DFT results

## *CH₃CH₂CH₂ → *CH₃CH₂CH + *H on Al₃Ta(110) (Al-terminated)
harmonic transition-state theory on optB88-vdW//rev-vdW-DF2 results
remark: the same calculation in rev-vdW-DF2 missed its lab check on barriers
log10 k_f(200 °C) in s⁻¹: -3.6
log10 k_f(300 °C) in s⁻¹: -0.8
log10 k_f(400 °C) in s⁻¹: 1.2
log10 of the reverse reaction rate per site in s⁻¹ at unit coverages and 300 °C: 3.4

## silver, Li substitutional (LiAg)
r2SCAN results
remark: the same calculation in PBEsol missed its lab check
one third of the trace of the isotropic elastic dipole tensor, Tr(P)/3 (positive if the defect expands the lattice): -1.6 eV

## gas-phase reaction Zr(NMe2)4(NCMe) → Zr(NMe2)4 + MeCN, NCMe: acetonitrile
r²SCAN-D4//PBE0-D3(BJ) results
remark: not checked against measurements
ΔH_diss(298 K) of the bond: 27.9 kJ/mol

## surface reaction CH₃NHCCH₂_ads → CH₂CNHCH₂_ads + H_ads on single-crystal Co(0001)
harmonic transition-state theory on optB88-vdW//rev-vdW-DF2 results
remark: the same calculation in rev-vdW-DF2 missed its lab check on barriers
log10 k_f(200 °C) in s⁻¹: 4.0
log10 k_f(300 °C) in s⁻¹: 5.5
log10 k_f(400 °C) in s⁻¹: 6.6
log10 of the reverse reaction rate per site in s⁻¹ at unit coverages and 300 °C: 5.6